Crystal; Case; Method; Remark; Result
amorphous In-Ga-O with In:Ga = 1:5; Ga atom (bonded to 5 O at 1.88 to 1.99 Å), defect-free, melt-quenched sample 8; LAK on r²SCAN geometries; "such values missed their lab check; a learned potential made the glass"; ⁷¹Ga quadrupole coupling constant (C_Q) 29.5 MHz
amorphous In-Ga-Zn oxide (In:Ga:Zn = 1:1:2); "Ga atom (bonded to 4 O; 3.58 Å from the defect) at interstitial H (charge -1; as H on metal; nearest metals Ga at 1.7 Å, Zn at 2.2 Å, In at 2.2 Å, Zn at 2.8 Å and In at 3.1 Å)"; LAK on r²SCAN geometries; "such values missed their lab check; a learned potential made the glass; usually not the lowest form at this charge"; ⁷¹Ga quadrupole coupling constant (C_Q) 16.4 MHz
amorphous In-Ga oxide (In:Ga = 1:2); "Ga atom (bonded to 5 O; 3.10 Å from the defect) at interstitial H (charge +1; as a hydroxyl; nearest metals Ga at 2.3 Å, In at 2.7 Å, Ga at 3.1 Å, In at 3.3 Å and Ga at 3.3 Å)"; DFT-r2SCAN; "such values missed their lab check; a learned potential made the glass"; "⁷¹Ga quadrupole coupling constant (C_Q) -21.6 MHz; ηQ 0.41"
amorphous mixed oxide of indium, gallium and zinc in the atomic proportions 3:2:1; "Ga atom (bonded to 4 O; 3.43 Å from the defect) at interstitial H (charge -1; as a hydroxyl; nearest metals Ga at 2.5 Å, In at 2.6 Å, Zn at 2.6 Å, Zn at 3.0 Å and In at 3.1 Å)"; LAK on r²SCAN geometries; "such values missed their lab check; a learned potential made the glass; it may ionize in a larger cell; metals trap two of the electrons, and in HSE06 such forms are almost never as stable as charge +1; includes a lasting rearrangement of the glass"; ⁷¹Ga quadrupole coupling constant (C_Q) -11.2 MHz
amorphous Ga-Zn-O with Ga:Zn = 1:1; "Ga atom (bonded to 5 O; to 4 O without the defect; 3.92 Å from the defect) at an O vacancy (charge +2; the missing O was bonded to 2 Ga and 2 Zn; nearest metals Ga at 1.9 Å, Zn at 2.2 Å, Zn at 2.3 Å, Ga at 3.3 Å and Zn at 3.6 Å)"; HSE06 on r²SCAN geometries; "such values missed their lab check; a learned potential made the glass; includes a lasting rearrangement of the glass"; ⁷¹Ga quadrupole coupling constant (C_Q) 19.2 MHz
amorphous mixed oxide of indium, gallium and zinc in the atomic proportions 2:3:1; Ga atom (bonded to 4 O at 1.82 to 1.94 Å), defect-free, melt-quenched sample 6; r²SCAN with semicore states; "such values missed their lab check; a learned potential made the glass"; ⁷¹Ga quadrupole coupling constant (C_Q) 23.3 MHz
amorphous Ga-Zn-O with Ga:Zn = 5:1; "Ga atom (bonded to 4 O; 2.48 Å from the defect) at interstitial H (charge +1; as a hydroxyl; nearest metals Ga at 2.3 Å, Ga at 2.5 Å, Zn at 2.6 Å, Ga at 2.6 Å and Zn at 3.1 Å)"; LAK on r²SCAN geometries; "such values missed their lab check; a learned potential made the glass"; ⁷¹Ga quadrupole coupling constant (C_Q) -11.1 MHz
amorphous mixed oxide of indium, gallium and zinc in the atomic proportions 1:2:1; Ga atom (bonded to 4 O at 1.79 to 1.92 Å), defect-free, melt-quenched sample 5; r²SCAN with semicore states; "such values missed their lab check; a learned potential made the glass"; ⁷¹Ga quadrupole coupling constant (C_Q) -22.0 MHz
amorphous Ga2O3 (a-Ga2O3); Ga atom (bonded to 5 O at 1.86 to 2.04 Å), defect-free, melt-quenched sample 5; LAK on r²SCAN geometries; "such values missed their lab check; a learned potential made the glass"; ⁷¹Ga quadrupole coupling constant (C_Q) -13.2 MHz
amorphous In-Ga-Zn oxide (In:Ga:Zn = 1:4:1); "Ga atom (bonded to 5 O; 3.31 Å from the defect) at interstitial H (charge -1; as a hydroxyl; nearest metals Zn at 2.7 Å, In at 2.7 Å, In at 3.1 Å, Zn at 3.2 Å and Ga at 3.3 Å)"; LAK on r²SCAN geometries; "such values missed their lab check; a learned potential made the glass; metals trap two of the electrons, and in HSE06 such forms are almost never as stable as charge +1"; ⁷¹Ga quadrupole coupling constant (C_Q) 9.5 MHz
amorphous In-Ga-O with In:Ga = 1:1; "Ga atom (bonded to 4 O; 2.49 Å from the defect) at interstitial H (charge +1; as a hydroxyl; nearest metals Ga at 2.4 Å, Ga at 2.5 Å, Ga at 2.5 Å, Ga at 2.6 Å and In at 3.2 Å)"; LAK on r²SCAN geometries; "such values missed their lab check; a learned potential made the glass"; ⁷¹Ga quadrupole coupling constant (C_Q) 16.7 MHz
amorphous mixed oxide of indium, gallium and zinc in the atomic proportions 1:1:4; "Ga atom (bonded to 4 O; 3.32 Å from the defect) at an O vacancy (charge 0; the missing O was bonded to 1 In, 1 Ga and 2 Zn; nearest metals Ga at 1.6 Å, Zn at 1.7 Å, In at 2.1 Å, Zn at 2.6 Å and Ga at 3.3 Å)"; DFT-r2SCAN; "such values missed their lab check; a learned potential made the glass"; "⁷¹Ga quadrupole coupling constant (C_Q) -12.0 MHz; ηQ 0.67"
amorphous Ga-Zn-O with Ga:Zn = 2:1; Ga atom (bonded to 4 O at 1.81 to 1.89 Å), defect-free, melt-quenched sample 5; LAK on r²SCAN geometries; "such values missed their lab check; a learned potential made the glass"; ⁷¹Ga quadrupole coupling constant (C_Q) 16.5 MHz
amorphous Ga-Zn-O with Ga:Zn = 1:2; "Ga atom (with a share of the trapped electrons; neighbours O at 1.90, 1.91 and 1.94 Å; nearest metal Zn at 2.44 Å; 2.34 Å from the defect) at interstitial H (charge -1; as a hydroxyl; nearest metals Ga at 2.3 Å, Ga at 2.5 Å, Ga at 2.5 Å, Zn at 3.0 Å and Zn at 3.5 Å)"; DFT-r2SCAN; "such values missed their lab check; a learned potential made the glass; metals trap two of the electrons, and in HSE06 such forms are almost never as stable as charge +1"; "⁷¹Ga quadrupole coupling constant (C_Q) -23.8 MHz; ηQ 0.33"
amorphous In-Ga oxide (In:Ga = 2:1); "Ga atom (bonded to 4 O; 3.08 Å from the defect) at interstitial H (charge +1; as a hydroxyl; nearest metals In at 2.4 Å, In at 2.4 Å, In at 3.0 Å, Ga at 3.1 Å and Ga at 3.1 Å)"; DFT-r2SCAN; "such values missed their lab check; a learned potential made the glass"; "⁷¹Ga quadrupole coupling constant (C_Q) 7.3 MHz; ηQ 0.74"
amorphous mixed oxide of indium, gallium and zinc in the atomic proportions 4:1:1; "Ga atom (bonded to 4 O and 1 H; to 6 O without the defect; 1.74 Å from the defect) at an O vacancy with one H 3.6 Å away (charge -1; as H on metal; the missing O was bonded to 2 In, 1 Ga and 1 Zn; the metals nearest to the vacant site are Zn at 1.8 Å, In at 1.8 Å, Zn at 2.5 Å, In at 2.7 Å and In at 3.5 Å)"; HSE06 on r²SCAN geometries; "such values missed their lab check; a learned potential made the glass; it may ionize in a larger cell; metals trap two of the electrons, and in HSE06 such forms are almost never as stable as charge +1"; ⁷¹Ga quadrupole coupling constant (C_Q) -19.1 MHz
amorphous Ga-Zn-O with Ga:Zn = 1:5; "Ga atom (bonded to 5 O; to 4 O without the defect; 3.79 Å from the defect) at an O vacancy (charge 0; the missing O was bonded to 1 Ga and 3 Zn; nearest metals Zn at 1.6 Å, Ga at 1.6 Å, Zn at 2.4 Å, Zn at 2.4 Å and Ga at 3.2 Å)"; LAK on r²SCAN geometries; "such values missed their lab check; a learned potential made the glass"; ⁷¹Ga quadrupole coupling constant (C_Q) 8.0 MHz